Computed values

LiF(100), ligand transfer F* + HCl → Cl* + HF, which hands Cl to a top Li atom (originally bonded to 5 F), 1.18 nm² cell by r²SCAN+rVV10 -> length of the new Cl-Li bond in the product 2.37 Å